{"compound": "c-Si", "system": "iron interstitial (Fe_i), net spin moment: 3 μB for charge +1, 2 μB for charge 0", "method": "HISS", "remark": "this level is far from its measurements; from an extrapolated curve; such barriers missed their lab check, and real ones can be far lower", "classical hole capture barrier at charge 0 from the configuration coordinate diagram [eV]": 2.48}
{"compound": "4H-SiC", "system": "scandium incorporated on the silicon sublattice (Sc_Si), quasi-cubic Si site, spin moment 1 μB in charge state 0 and 0 μB in charge state -1", "method": "DD-r²SCAN", "remark": "from an extrapolated curve; such barriers missed their lab check, and real ones can be far lower", "classical hole capture barrier at charge -1 from the configuration coordinate diagram [eV]": 0.07}
{"compound": "monoclinic HfO2", "space_group": "P21/c", "system": "interstitial N, net spin 1 μB at charge -2 and 0 μB at charge -3", "method": "DD-r²SCAN", "remark": "one charge is never the lowest (negative U); the same atoms are lower as another defect; the carrier changes its orbital on the way; the host also self-traps holes; from an extrapolated curve; such barriers missed their lab check, and real ones can be far lower", "classical hole capture barrier at charge -3 from the configuration coordinate diagram [eV]": 0.67}
{"compound": "α-GaN", "system": "boron incorporated on the gallium sublattice (B_Ga), net spin moment: 1 μB for charge +1, 0 μB for charge 0", "method": "HISS", "remark": "from an extrapolated curve; such barriers missed their lab check, and real ones can be far lower", "classical hole capture barrier at charge 0 from the configuration coordinate diagram [eV]": 0.35, "Marcus-theory energy barrier to hole capture, initial charge 0 [eV]": 0.15}
{"compound": "InGaZnO4", "space_group": "P2/m", "system": "vacancy of Ga next to a vacancy of O, with its cations ordered, on the O site with 2 Ga + 2 Zn neighbours at a mean 2.03 Å, net spin 1 μB at charge +2 and 2 μB at charge +1, in a metastable form at charge +1", "method": "DFT-r2SCAN", "remark": "one charge is never the lowest (negative U); a lower electronic state was found; one charge would lose its carrier to a band; from an extrapolated curve; such barriers missed their lab check, and real ones can be far lower", "classical e⁻ capture barrier (CCD curve crossing, q_initial = +2) [eV]": 0.34, "Marcus barrier for conduction-band electron capture by the +2 charge state [eV]": 0.36, "Marcus-theory energy barrier to hole capture, initial charge +1 [eV]": 0.24}
{"compound": "corundum (Al2O3)", "system": "osmium incorporated on the aluminum sublattice (Os_Al), net spin moment: 1 μB for charge -2, 0 μB for charge -3", "method": "DFT-r2SCAN", "remark": "one charge is never the lowest (negative U); the carrier changes its orbital on the way; one vibration describes it poorly; such barriers missed their lab check, and real ones can be far lower", "classical e⁻ capture barrier (CCD curve crossing, q_initial = -2) [eV]": 0.83}
{"compound": "diamond-cubic Ge", "space_group": "Fd-3m", "system": "Ta on Ge's site, net spin 1 μB at charge 0 and 2 μB at charge -1", "method": "HISS", "remark": "from an extrapolated curve; such barriers missed their lab check, and real ones can be far lower", "classical hole capture barrier at charge -1 from the configuration coordinate diagram [eV]": 1.55}
{"compound": "α-quartz SiO2", "system": "iridium incorporated on the silicon sublattice (Ir_Si), M_tot = 0 μ_B at q = +1, M_tot = 1 μ_B at q = 0, metastable state at q = 0", "method": "DFT-HSE06", "remark": "such barriers missed their lab check, and real ones can be far lower", "classical hole capture barrier at charge 0 from the configuration coordinate diagram [eV]": 0.50, "Marcus-theory energy barrier to hole capture, initial charge 0 [eV]": 0.23}